At the r²SCAN level, Ti on Ga's site next to Zn on Ga's site in β-Ga2O3 [C2/m] (charge 0, on the Ga site with 6 O at 1.94 to 2.07 Å, atom: Ti with 6 O at 1.82 to 2.15 Å, part of the defect) shows a Bader charge of Ti (ground state) of 2.34 e.
According to transition-state theory on r²SCAN-D4//PBE0-D3(BJ), the gas-phase reaction Fe(Me-amd)3 + H2O → Fe(OH)(Me-amd)2 + HMe-amd (Me-amd: N,N'-dimethylacetamidinato) (remark: not checked against measurements; the saddle lies below the separated products; a ground state's spin is unsure; the barrier from the reactants' complex may be much higher) has a log10 of the rate per molecule in s⁻¹ under 100 Pa of the co-reactant (200 °C) of 1.7, a log10 of the rate per molecule in s⁻¹ under 100 Pa of the co-reactant (300 °C) of 1.8 and a log10 of the rate per molecule in s⁻¹ under 100 Pa of the co-reactant (400 °C) of 1.8.
According to RPBE//rev-vdW-DF2, H elimination from adsorbed Rh(hfac)(CO)2, Rh(hfac)(CO)2* → Rh(CF3C(O)CC(CF3)O)(CO)2* + H*, on Rh(111) at an O precoverage of 7.6 nm⁻² (1.57 nm² cell, hfac: hexafluoroacetylacetonate) (remark: the layer has a lower arrangement that the search missed; the barrier may be too high, as the path starts above the reactants' lowest state; the surface itself rearranges; the layer rearranges into a higher form than its reference, and a lower one may exist; the search may have missed a lower arrangement of the layer) has an energy of the transition state relative to the gas-phase reactant of 3.74 eV and an energy of the transition state less that on the clean surface, both relative to the gas of 2.86 eV.
At the CCSD(T) with measured sublimation enthalpies level, the reaction Ir(hfac)(CO)2(g) + 1/2 SiH4(g) → Ir(s) + 1/2 SiH3OC(CF3)(CHC(CF3)(O))(g) + 1/2 Hhfac(g) + 2 CO(g) (Hhfac: hexafluoroacetylacetone (enol), hfac: hexafluoroacetylacetonate) shows a reaction enthalpy at 298 K of 0.60 eV.
At the r²SCAN on HSE06 geometries level, Si on Al's site in theta-Al2O3 [C2/m] (charge 0, spin 1/2, on the Al site with 4 O at a mean 1.77 Å, about C1 symmetry, nucleus: O with 1 Si at 1.70 Å and 2 Al at 1.82 to 1.83 Å, 1.7 Å from the atom with the most spin) (remark: this charge is never the stable one) shows a quadrupole coupling eQVzz/h of ¹⁷O of 3.65 MHz and a net spin on the atom (in its Voronoi cell) of 0.104 electrons.
According to HSE06 ΔSCF, an O atom (bonded to 1 Si at 1.60 Å and 1 Ga at 1.81 Å with an angle of 120°; 3.1 Å from the defect's centre; 0.9 Å into the amorphous SiO2 from the interface at the metal face (0001) of Al0.25Ga0.75N) at a Ga dangling bond (backed by three N) (charge 0; spin moment 1 μB; 0.5 Å into the Al0.25Ga0.75N from the interface at the metal face (0001) of Al0.25Ga0.75N) in a stack of SiO2 on polar Al0.25Ga0.75N surfaces (remark: atoms' shifts narrowly missed their lab check; one small model of the interface; the mean of any spin-split line) has a core-level O 1s binding-energy shift (relative to the same atom without the defect) of -0.01 eV.
At the RPBE on r²SCAN+rVV10 geometries level, a short-circuited WN(0001)/ZnO(0001)/WN(0001) capacitor with a wurtzite film and N-terminated electrodes (8 cation layers thick, NiAs-type WN strained to match the film, abrupt interfaces, single domain) (remark: the same calculation in HSE06 missed its lab check; an electrode reconstructed; a band edge is near the Fermi level in r2SCAN+rVV10, so carriers may spill into the film) shows an electron barrier (interface that the polarization points away from) of -0.04 eV, an electron barrier (interface that the polarization points toward) of 0.23 eV, a hole barrier (interface that the polarization points away from) of 0.96 eV and a hole barrier (interface that the polarization points toward) of 0.68 eV.
At the CCSD(T)//ωB97X-D3(BJ) level, the dissociation of gaseous ZrCl4(NH3) into ZrCl4 and NH3 (remark: not checked against measurements) shows a bond dissociation energy at 0 K of 0.95 eV.